Q: What does r²SCAN give for Mg on Hf's site in HfO2 (space group P42/nmc)?
A: The Mg displacement from the ideal lattice site, charge state 0 is 0.18 Å.